Simulation summary

monoclinic In₂GaSe₃ (space group Cm)
functional: PET-OMat-S+D3(BJ) (machine-learned potential)
remark: without LO-TO splitting
ω_max(Γ): 279 cm⁻¹